First-principles data

r2SCAN+rVV10 gives the reaction Si(SiH3)4(g) → Si(SiH3)3* + SiH3* (dissociative adsorption) at the two atoms of one dimer (bare Si and bare Si) on otherwise chlorine-covered, 2×1-reconstructed (001) surface of silicon (simulation box cross-sectional area: 2.36 nm2) (remark: so low a frequency is only rough) a lower bound on the transition state's imaginary frequency of 131 cm-1.
harmonic transition-state theory on rev-vdW-DF2 predicts that the reaction Ni(tmeda)Cl2* + Al(N(CH3)2)2* → Ni(tmeda)Cl* + Al(N(CH3)2)2Cl* on Al/Ni-terminated NiAl(110) (tmeda: tetramethylethylenediamine) (remark: this method missed its lab check on barriers; no saddle was found on the path) has a log10 of the forward rate constant in s⁻¹ (200 °C, per site at unit coverages) of 10.7, a log10 of the forward rate constant in s⁻¹ (300 °C, per site at unit coverages) of 11.3, a log10 of the forward rate constant in s⁻¹ (400 °C, per site at unit coverages) of 11.7 and a log10 of the backward rate constant in s⁻¹ (300 °C, per site at unit coverages) of -2.2.
r2SCAN on r2SCAN+rVV10 geometries gives reacted HCl (split into Cl (with no bond to the surface) and H (on N)) on β-Si3N4(10-10) termination carrying 4.5 NH2 + 4.5 NH per nm² (θ = 0.76 nm⁻²) (remark: other products may be lower) a shift of the vacuum level by the adsorbate (relative to the adsorbate-free surface) of 0.40 eV.
DD-r2SCAN predicts that interstitial copper (Cu_i) in monoclinic hafnium(IV) oxide (spin-polarized, total moment 1 μB at charge state +2 and 0 μB at charge state +1) (remark: such values missed their lab check) has a relaxation energy (charge +2, from the geometry of charge +1) of 1.99 eV and a relaxation energy (charge +1, from the geometry of charge +2) of 1.49 eV.
r2SCAN meta-GGA predicts that an unsupported (110) film with a thickness of 0.22 nm, made of cubic molybdenum in #229 (1 ML, T = 300 K, I ∥ [1-1-1]) (remark: not checked against measurements; the relaxation wasn't fully converged; magnetic here, unlike the bulk, perhaps spuriously; functionals differ widely on its moments) has a ballistic conductance per width (Fermi level shifted by -0.2 eV) of 7.87 G₀/nm, a ballistic conductance per width (Fermi level shifted by -0.1 eV) of 8.40 G₀/nm, a ballistic conductance per width (Fermi level shifted by +0.1 eV) of 9.30 G₀/nm and a ballistic conductance per width (Fermi level shifted by +0.2 eV) of 9.45 G₀/nm.
RPBE//r2SCAN+rVV10 gives the reaction SiCl4(g) + H* → SiCl3* + HCl(g) (exchange with a surface group; the two bonds swap partners) at a surface Ge atom on H-passivated Ge(111) (slab model with a 1.25 nm² lateral cell) (remark: not checked against measurements) an activation barrier (from the adsorbed state) of 2.61 eV, a transition-state energy (relative to the separated reactants) of 2.77 eV, a reverse barrier (from the adsorbed products) of 1.93 eV and an overall barrier (largest rise from any state to a later one, desorption included) of 2.77 eV.
HSE06 on r2SCAN geometries predicts that MgO in Fm-3m (in tension along [111], other stresses relaxed) (remark: past the first instability in r2SCAN; on a coarse k-mesh that may miss the band edges) has a band gap (at r2SCAN's highest stress) of 0.29 eV.
PBE0-D3(BJ) on r2SCAN+rVV10 geometries predicts that one NO molecule in borophosphosilicate glass with three B and two P to 14 Si (modelled as Si28B6P4O75) (at one cell's lowest site, centred 3.1 Å from the nearest atom of the undisturbed glass, closest contact N to O 2.92 Å) (remark: not checked against measurements; the glass is a bond-switching model; the search can miss sites where the gas takes an electron or reacts) has a solution energy (from the free gas, negative if bound) of -0.29 eV.
r2SCAN+rVV10 on rescaled r2SCAN geometries gives O trapped at a vacancy of Ti in TiAlN2 in I41/amd (O next to 1 N and 1 Al, one Al atom moved from its own site to a site of Ti, host N displaced off the lattice sites) (remark: not checked against measurements; a site further from the vacancy may bind it more; the lone vacancy reconstructs, with one Al atom moved from its own site to a site of Ti) a binding energy of interstitial O to the vacancy (positive if they attract, without zero-point energy) of -0.02 eV and a binding energy of interstitial O to the vacancy (positive if they attract, with zero-point energy from r2SCAN) of -0.04 eV.
harmonic transition-state theory on r2SCAN+rVV10//rev-vdW-DF2 predicts that the reaction CH3CNCH3* → CH3CNCH2* + H* on Al-terminated θ-CuAl2(001) (remark: the same calculation in rev-vdW-DF2 missed its lab check on barriers) has a log10 of the forward rate constant in s⁻¹ (200 °C) of 3.8, a log10 of the forward rate constant in s⁻¹ (300 °C) of 5.2, a log10 of the forward rate constant in s⁻¹ (400 °C) of 6.3 and a log10 of the backward rate constant in s⁻¹ (300 °C, per site at unit coverages) of 7.3.
rev-vdW-DF2//r2SCAN+rVV10 gives the reaction Mo(CO)6 → Mo(CO)5* + CO at a full inhibitor layer of butyltrihydroxysilane (bound by Si(nBu)(OH)3 + H* → SiC4H11O2* + H2O; 2.8 per nm²) on amorphous SiO2 with 4.1 OH per nm² (1.45 nm² cell) (remark: not checked against measurements; from a constrained structure, not a true saddle; one patch of a glass that a learned potential made; the slab has a lower form) a transition-state energy (relative to the separated reactants) of 1.43 eV, an activation barrier (from the adsorbed state) of 2.01 eV and a shift of the transition-state energy by the inhibitor (inhibited less uninhibited surface, each at its best site) of 0.91 eV.
r2SCAN-D4/SMD//B3LYP-D4 predicts that Si–Si bond oxidation in Si(SiH3)2(OH)-SiH3 (Si cluster model) by aqueous HO2⁻ (explicit solvation by 2 extra waters, 1 molar etchant, oxidation in more than one elementary step) (remark: this method missed its lab check; the change with temperature is unreliable) has a log10 of the Eyring rate per bond in s⁻¹ (80 °C, 1 mol/L of etchant) of 8.5.
r2SCAN+rVV10 gives tetrakis(dimethylamido)hafnium adsorbed on a full inhibitor layer of acetic acid (bound by AcOH → C2H3O2* + H*; 3.2 per nm²) on clean C54-TiSi2(001) (1.57 nm² of surface per supercell) (remark: the slab has a lower form) a shortest distance from the molecule's H to the surface's Ti of 2.52 Å, a height of the precursor's Hf above the undisturbed layer's top heavy atom of 1.0 Å and a net Bader charge of the adsorbed molecule of 0.01 e.
PBEsol on rescaled r2SCAN geometries gives an unsupported (110) film with a thickness of 1.39 nm, made of cubic copper in #225 (11-layer slab) (remark: not checked against measurements) an excess energy over the bulk crystal (0 K) of 0.191 eV/atom and an excess energy per nominal surface area (0 K) of 1.88 J/m².
LAK on r2SCAN geometries gives an O atom (bonded to 1 In, 1 Ga and 2 Zn; 3.22 Å from the defect) at an O vacancy holding one H (charge +1; as H on metal; the missing O was bonded to 1 In, 1 Ga and 1 Zn; nearest metals Ga at 1.7 Å, Zn at 2.1 Å, In at 2.3 Å, Zn at 2.8 Å and Zn at 3.0 Å) in amorphous InGaZnO4 (remark: such values missed their lab check; a learned potential made the glass) a quadrupole coupling C_Q of ¹⁷O of 1.74 MHz.
optB88-vdW//rev-vdW-DF2 gives N(CH3)2 loss from AlH2(N(CH3)2)* to give AlH2* + N(CH3)2* on RuAl(100) (Al-terminated) (remark: this method puts whole depositions too far uphill) a reaction energy (each species adsorbed separately) of 0.71 eV.
r2SCAN+rVV10 gives wurtzite GaN ((0001) film at 0% biaxial strain) (remark: not checked against measurements) a lattice constant a of 3.177 Å and a lattice constant c of 5.174 Å.
RPBE on rescaled r2SCAN geometries gives an isolated [110] wire in vacuum, 0.8 nm in diameter, of cubic wolfram in #229 (14 atoms per unit cell) (remark: not checked against measurements) an excess energy over the bulk crystal (0 K) of 1.750 eV/atom and an excess energy per nominal surface area (0 K) of 3.44 J/m².
r2SCAN+rVV10 gives acetylacetone (enol) adsorbed on hydroxylated bixbyite In2O3(111), with 3.4 bridging OH per nm² (adsorbed as the whole molecule, 0.56 per square nanometre) (remark: at best metastable, as a reacted form is lower in r2SCAN+rVV10; a bond of the surface opens) a net Bader charge on the adsorbate of -0.11 e and a vacuum level shift on adsorption of -0.19 eV.
r2SCAN+rVV10 gives the reaction O-H* + O-AlCl2* → (O)2AlCl* + HCl (later ligand exchange; following O-H* + AlCl3 → O-AlCl2* + HCl; the grafted Al is bonded to one O and two OH of the surface) on α-Al2O3(0001), hydroxylated, 15.3 bridging OH groups/nm² (slab model with a 1.37 nm² lateral cell) (remark: the saddle covers only part of the step) a H-Cl distance at the transition state (a bond that the reaction forms) of 1.65 Å, a O-H distance at the transition state (a bond that the reaction breaks) of 1.13 Å, a Al-Cl distance at the transition state (a bond that the reaction breaks) of 3.39 Å and a lower bound on the transition state's imaginary frequency of 48 cm-1.
rev-vdW-DF2 predicts that Ti(C2H4)CpCl2 adsorbed on Al-terminated Al3Ti(110) (remark: some starts fell apart, so it may be short-lived) has a longest Ti-Cl bond length within the adsorbate of 2.48 Å.
HSE06 on r2SCAN geometries gives a Zn atom (bonded to 5 O at 1.93 to 2.49 Å) in amorphous In-Ga-Zn oxide (In:Ga:Zn = 1:1:2) (defect-free, quenched sample 5) (remark: such values missed their lab check; a learned potential made the glass) a quadrupole coupling C_Q of ⁶⁷Zn of 19.9 MHz.
transition-state theory on optB88-vdW//r2SCAN+rVV10 gives the reaction Hf(NMe2)4 → C8H23HfN4* + H* (by C-H scission; Hf(NMe2)4 = tetrakis(dimethylamido)hafnium) at a full inhibitor layer of pivalic acid (bound by tBuCOOH → C5H9O2* + ½ H2; 3.8 per nm²), less one molecule per cell, on bare Ru(0001) slab (1.57 nm² periodic slab, gas held at 10 Pa) (remark: not checked against measurements; the inhibitors move aside, over an unknown barrier; with estimated vibrations) a Arrhenius activation energy of the reaction from the adsorbed state (250 °C) of 0.65 eV, a log10 of the rate constant of the reaction from the adsorbed state in s⁻¹ (250 °C) of 2.3, a log10 of the reverse rate constant in s⁻¹ (250 °C) of 10.9 and a log10 of the reaction probability per collision (250 °C) of -5.6.
ωB97M-V//ωB97X-D3(BJ) predicts that gas-phase AsH3⁺ formation via e⁻ + GaCl2(AsH3) → GaCl2 + AsH3⁺ + 2e⁻ (remark: not checked against measurements) has a thermochemical threshold energy at 0 K of 10.03 eV.
RPBE gives Te migration along the Σ5 (210)[001] symmetric tilt grain boundary in fcc Ag (remark: the same calculation in r2SCAN missed its lab check) an energy of the substitutional Te above the most stable state of Te there of 0.00 eV, an energy of the pair of substitutional Te and a vacancy on Ag sites above the most stable state of Te there of 0.09 eV and an energy of the Te interstitial or interstitialcy above the most stable state of Te there of 0.22 eV.
B2GP-PLYP-D3(BJ)//ωB97X-D3(BJ) gives gaseous ZnCl(Me-amd) (name: chloro(N,N'-dimethylacetamidinato)zinc) (remark: not checked against measurements) a vertical ionization energy of 8.11 eV, an adiabatic ionization energy of 7.90 eV, an adiabatic electron affinity of 0.07 eV and an anion vertical detachment energy of 1.25 eV.
HSE06 hybrid DFT predicts that P on Si's site next to a vacancy of Si in 4H-SiC in P63mc (4H polytype, charge 0, spin 3/2, on the hexagonal site of Si and the quasi-cubic site of Si, about Cs symmetry, nucleus: Si with 4 C at 1.84 to 1.90 Å, 3.71 Å from the atom with the most spin, mean of 2 alike) (remark: the isotropic part lacks core polarization) has a principal ²⁹Si hyperfine value (smallest in size) of 9.33 MHz, a principal ²⁹Si hyperfine value (middle in size) of 9.87 MHz and a principal ²⁹Si hyperfine value (largest in size) of 10.2 MHz.
RPBE//r2SCAN+rVV10 gives the reaction Al(HCOO)3* → Al vacancy + Al(HCOO)3(g) at a top Al atom (originally bonded to 4 F and 2 O) on amorphous AlOF (with surface reconstruction, 1.39 nm² surface cell) (remark: not checked against measurements; a state may be metastable; one site of one small amorphous model) a desorption energy of the etch product of 1.85 eV.
B2GP-PLYP-D3(BJ)//ωB97X-D3(BJ) predicts that the gas-phase dissociative ionization e⁻ + PH(NHMe)2 → P(NHMe)2 + H⁺ + 2 e⁻ (remark: not checked against measurements) has a thermochemical threshold energy at 0 K of 16.78 eV.
ωB97X-D3(BJ) gives gaseous ZnCl(hfac) (name: chloro(hexafluoroacetylacetonato)zinc) a Hirshfeld charge on the Zn atom of 0.58 e, a Hirshfeld charge on the Cl atom of -0.31 e and a Hirshfeld charge on the hexafluoroacetylacetonato ligand of -0.28 e.
LAK predicts that V_O in Ru(0001)/a-HfO2/Ru(0001) (amorphous HfO2 region, 7.3 Å away from the last atomic plane of the electrode at interface 2, bonded to 4×Hf, 10.5×10¹³ cm⁻²) (remark: one site in one model; includes another atom's leaving its site; includes a wider rearrangement of the stack; a lone defect's would differ; far spins add noise; not checked against measurements) has a formation energy at the electrode's Fermi level (against O2 molecules) of 5.07 eV, a scavenging energy to move this site's O into the electrode (negative if favourable) (between the electrode's inner atoms) of 6.17 eV and an energy to move this site's O to the nearer interface (negative if favourable) of 1.91 eV.
DFT-LDA gives Hf0.25Zr0.75O2:Ge (Pca2₁, Ge on 6.25% of cation sites) (fully relaxed Zr23Hf7Ge2O64 supercell, one special quasi-random structure) (remark: not checked against measurements) a lattice constant a of 5.222 Å, a lattice constant b of 4.988 Å and a lattice constant c of 5.013 Å.